Compound & Space group & System & measured & Method & Remark & γ$_{surf}$ [J/m²] \\
\hline
monoclinic HfO2 & P21/c & (010) surface, 5.2 Å film & - & GGA-PBEsol & - & 2.68 \\
rutile (TiO$_2$) & - & (001) surface, 4.5 Å thin film & TiO2 (rutile, P42/mnm): mean surface energy = 2.2 J/m² (calorimetry) & GGA-PBE & - & 1.90 \\
Ni2AuAlSb2 & R3m & (11-20) surface, 8.3 Å film & - & MACE-MPA-0 (machine-learned potential) & - & 0.76 \\
Ti-Mo compound TiMo & Cmmm & (100) surface, 9.4 Å thin film & - & r²SCAN & doubtful: it includes the strain energy of another functional's geometry & 2.63 \\
TiNiSi$_2$ (titanium nickel silicide) & Pmn2$_1$ & (100) surface, 5.7 Å thin film & - & LDA & doubtful: it includes the strain energy of another functional's geometry & 1.85 \\
Ru-Co-Ga compound RuCoGa$_2$ & P4/mmm & (110) surface, 8.2 Å thin film & - & GGA-PBEsol & - & 1.87 \\
CoNiSi$_4$ (cobalt nickel silicide) & P4/mmm & (101) surface, 12.4 Å thin film & - & GGA-PBEsol & doubtful: it includes the strain energy of another functional's geometry & 1.55 \\
Mg-Hg compound Mg$_2$Hg & Pnma & (100) surface, 12.2 Å thin film & - & GGA-PBEsol & - & 0.75 \\
InGaZnO$_4$ (indium gallium zinc oxide) & R3m & (11$\bar{2}$0) surface, 6.6 Å thin film & - & PET-MAD-S 1.6 (machine-learned potential) & - & 1.22 \\
Gd$_2$O$_2$Se & P$\bar{3}$m1 & (11$\bar{2}$0) surface, 7.7 Å thin film & - & GGA-PBEsol & - & 1.04 \\
Na3As-type Na$_3$P & - & (0001) surface, 4.4 Å thin film & - & r²SCAN & doubtful: it includes the strain energy of another functional's geometry & 0.38 \\
Pb2SeTe & R-3m & (11-20) surface, 4.5 Å film & - & PET-MAD-S 1.6 (machine-learned potential) & - & 0.22 \\
Ir-Pd compound IrPd$_2$ & Cmmm & (010) surface, 5.8 Å thin film & - & PET-OMat-S (machine-learned potential) & - & 2.26 \\
hexagonal WSi2 & P6222 & (0001) surface, 8.8 Å film & - & PET-OMat-S (machine-learned potential) & - & 1.66 \\
Co-Pt-Ni compound CoPtNi & P3m1 & (11$\bar{2}$0) surface, 4.0 Å thin film & - & SevenNet-l3i5 (machine-learned potential) & - & 2.05 \\
Li$_2$NbBiO$_6$ (lithium niobium bismuth oxide) & R$\bar{3}$ & (11$\bar{2}$0) surface, 7.8 Å thin film & - & GGA-PBEsol & - & 1.09 \\